[r²SCAN] Sb2Te3, recoiling Te atom, tetradymite, 6 × Sb coordination, 140-atom box at 0 K, r2SCAN+rVV10 equilibrium lattice, recoil about 3° off [0001] and 48° off a bond, impact parameter 2.4 Å to the Sb atom 2.1 Å downstream, one 10.9 eV trajectory (remark: not checked against measurements): energy stored in the relaxed damage = 3.60 eV
[PBEsol on r²SCAN geometries] InGaZnO4, recoiling O atom, layered structure with Ga/Zn ordering, lattice parameters b < a < c, bonded to 2 Ga and 2 Zn, 182-atom cell, 0 K, knock-on direction [-0.03 -1 -0.16], 44° away from the nearest bond direction, path passing 0.7 Å from the Ga atom 3.9 Å ahead, one trajectory after a 17.2 eV recoil (remark: not checked against measurements): energy stored in the relaxed damage = 5.49 eV